First-principles data

r2SCAN+rVV10 shifted to the HSE06 gap run on CdGe2Br6 [C2/m, no. 12] finished: onset of direct absorption at 1 per μm = 3.38 eV, calculated onset above band gap = 0.15 eV, onset of direct absorption at 10 per μm = 3.85 eV, direct absorption at 589 nm = 0.00 per μm, efficiency of an ideal solar cell 0.5 μm thick by direct absorption = 1.8 %
r²SCAN run on LaPd10Cu2 [Fmmm] finished: formation energy = -0.29 eV/atom